Calculated properties

| crystal | case | functional | remark | orders of magnitude by which uptake on Cu(111) is faster than on SiO$_{2}$ at 150 °C |
|---|---|---|---|---|
| clean (111) surface of copper in comparison with amorphous SiO$_{2}$ bearing 4.1 OH per square nanometer | initial uptake of tetraisopropoxohafnium after the inhibitor acetylacetone (enol) (100 Pa; a layer with a one-molecule gap in each cell wherever it stays), at 10 Pa precursor | transition-state theory on optB88-vdW//r²SCAN+rVV10 (no better than guessing on published processes) | r2SCAN+rVV10 missed its lab check on sticking probabilities; first steps on ideal surfaces, not a film's selectivity; one patch of a glass that a learned potential made; the slab has a lower form; this approach missed its lab check on selectivity; uptake on Cu(111) may be too low | 0.0 |